First-principles data

Ru(0001) with 1 ML of H in fcc sites, N atom (bonded to 2 H and C, and to Ru of the surface) of intact adsorbed BuNH2, adsorbed at a surface density of 0.99 × 10¹⁴ per cm²; r2SCAN on r2SCAN+rVV10 geometries; Bader atomic charge q(N) in the electronic ground state -1.17 e; Bader charge on core-ionised N, counting the hole's positive charge -1.24 e; number of electrons gained by the adsorbate on core-hole formation from Bader analysis, which overestimates the charge transfer 0.37
beta-Si₃N₄, Ti incorporated on the Si sublattice adjacent to H in an interstitial position, in the q = +1 charge state; r²SCAN; QTAIM charge of a single N atom 1.1 Å away from the defect centre -1.98 e; QTAIM charge of a single N atom 1.9 Å away from the defect centre -2.03 e; QTAIM charge of a single N atom 2.3 Å away from the defect centre -2.02 e; QTAIM charge of a single N atom 2.4 Å away from the defect centre -2.27 e; average Bader charge of 3 Si atoms 2.5 Å from the defect center 3.08 e; partial charge q from Bader analysis of one N atom 2.8 Å away from the defect center, the lower in signed value of 2 types there -2.31 e
amorphous Al₂O₃ surface with OH at an areal density of 7.2 nm⁻², N atom (bonded to H, N and C; donating an H bond to O) of intact adsorbed benzotriazole, adsorbed at a surface density of 0.90 × 10¹⁴ per cm²; r2SCAN on r2SCAN+rVV10 geometries (remark: one small patch, and a learned potential made the glass; the surface is metastable, as it has a lower form); Bader atomic charge q(N) in the electronic ground state -0.85 e; Bader charge on core-ionised N, counting the hole's positive charge -0.92 e; number of electrons gained by the adsorbate on core-hole formation from Bader analysis, which overestimates the charge transfer 0.15
wurtzite AlN, B incorporated on the Al sublattice adjacent to H in an interstitial position, in the q = -1 charge state; r²SCAN; QTAIM charge of a single N atom 3.5 Å away from the defect centre -2.31 e; QTAIM charge of a single N atom 3.8 Å away from the defect centre -2.40 e; average Bader charge of 3 Al atoms 4.3 Å from the defect center 2.40 e; average Bader charge of 2 N atoms 5.6 Å from the defect center -2.40 e